Computed values

* NbRhIr2 in #123: DFT-PBEsol formation enthalpy -0.60 eV per atom
* CsHgBiBr3Cl3 in #1: AM05 formation enthalpy -1.15 eV per atom
* NaCaSb in #216: RPA@r2SCAN formation enthalpy -0.91 eV per atom
* WAu3 in P63/mmc: DFT-PBEsol formation enthalpy 0.48 eV per atom
* V2NAs in #194: MS-PBEl formation enthalpy -0.71 eV per atom
* RbKAuBi in #11: r2SCAN+D4 (remark: doubtful: it includes the strain energy of another functional's geometry) formation enthalpy -0.48 eV per atom
* Mg2Cd2S3Te in #65: DFT-PBEsol formation enthalpy -0.83 eV per atom
* Au5Ag in #123: optB88-vdW (remark: doubtful: it includes the strain energy of another functional's geometry) formation enthalpy -0.01 eV per atom
* V3Zn in #223: DFT-PBEsol formation enthalpy 0.02 eV per atom
* SrAuGa3 in #107: DFT-r2SCAN formation enthalpy -0.59 eV per atom
* BaCu2HfSe4 in I222: rMS-RPBEl formation enthalpy -0.96 eV per atom
* Ga3AlSbP3 in #6: MACE-MPA-0 (machine-learned potential) formation enthalpy -0.36 eV per atom